{"formula": "rock-salt MgO with 2 Sc for Mg and 2 Li for Mg in 16 formula units", "case": "lowest arrangement found, stress-free, space group C2/m, pseudocubic axes a ≤ b ≤ c", "xc": "PBEsol on r2SCAN+rVV10 geometries", "remark": "not checked against measurements", "average a-axis dynamical effective charge of magnesium [e]": 2.01, "bb component of the Born effective charge tensor averaged over Mg sites [e]": 2.00, "mean magnesium Born dynamical charge along c [e]": 2.00, "average a-axis dynamical effective charge of scandium [e]": 3.65, "bb component of the Born effective charge tensor averaged over Sc sites [e]": 3.48, "mean scandium Born dynamical charge along c [e]": 3.48}